DFT results

r²SCAN+rVV10 run on shorted FeCAP made of (111)-oriented Pca21 ZrO2 and Ru(0001) electrodes, 6 cation planes thick, hcp Ru strained to fit the film, abrupt single-domain model, polarization counted from cubic fluorite, with 1/2 N added for each outermost cation at its top interface, polarized away from the top interface, at the interface that the polarization points away from (remark: not checked against measurements) finished: height of the first electrode layer above the film's outermost cations = 3.09 angstrom, buckling of the first electrode layer = 0.28 angstrom, total Bader charge in the interface-side half of the electrode slab = 5.14 e/nm², Bader atomic charge averaged over the film's outermost N atoms = -1.01 e, Bader atomic charge averaged over the film's outermost O atoms = -1.25 e, maximum vertical offset Δz of the film's N from its outermost cations (positive toward the electrode) = 2.10 angstrom
r²SCAN run on In-Zn-O in the amorphous phase (In:Zn at. ratio 1:3), Zn atom (bonded to 4 O; 2.46 Å from the defect) at an O vacancy (charge 0; the missing O was bonded to 1 In and 3 Zn; nearest metals Zn at 1.5 Å, Zn at 1.5 Å, In at 2.1 Å, Zn at 2.5 Å and Zn at 3.0 Å) (remark: not checked against measurements; a learned potential made the glass; it may ionize in a larger cell; with the core hole its sign may differ) finished: Zn 1s binding energy shift in the initial-state approximation, relative to the Zn mean in the pristine film = 0.18 eV, Zn 1s binding energy shift in the initial-state approximation, relative to the same atom without the defect = 0.38 eV